Calculated properties

With HSE06, we obtain for Ga-site W with added H close to the a-Al2O3/a-InGaZnO4 interface (0.5 Å into the amorphous InGaZnO4 from interface 1) (remark: one site in one model; includes a wider rearrangement of the stack; the passivant doesn't stay bonded at the defect; not checked against measurements) a binding energy (positive if bound) relative to a free H atom (charge +3 before and after) of 0.93 eV, a binding energy (positive if bound) relative to a free H atom (Fermi level at the VBM of amorphous InGaZnO4) of 4.61 eV, a binding energy (positive if bound) relative to a free H atom (Fermi level at mid-gap of amorphous InGaZnO4) of 3.30 eV and a binding energy (positive if bound) relative to a free H atom (Fermi level at the CBM of amorphous InGaZnO4) of 1.99 eV.